DFT results

With r²SCAN+rVV10, we obtain for a zero-bias MIM junction of FE Hf0.5Zr0.5O2(001) (Pca2_1) with W(110) on both sides (10 cation planes thick, ordered alloy, bcc W strained to fit the film, abrupt single-domain model, polarization counted from cubic fluorite, planes counted from the interface that the polarization points away from) (remark: not checked against measurements) a layer-averaged cation Bader charge (cation layer 7) of 2.67 e, a layer-averaged cation Bader charge (cation layer 8) of 2.67 e, a layer-averaged cation Bader charge (cation layer 9) of 2.66 e and a layer-averaged cation Bader charge (cation layer 10) of 2.29 e.